Computed values

## Si vacancy near the SiO2 interface with fully relaxed (001)-oriented Si0.25Ge0.75, Si0.25Ge0.75 side of interface 1, d = 8.0 Å, NN = 3 Ge + 1 Si
r2SCAN meta-GGA results
remark: one site in one model; one charge is only metastable; includes a wider rearrangement of the stack; the carrier is trapped on other atoms nearby; not converged with the cell's size; the same calculation in HSE06 missed its lab check
Fermi level position above the Si0.25Ge0.75 VBM where the stable charge state changes between +1 and 0: -0.28 eV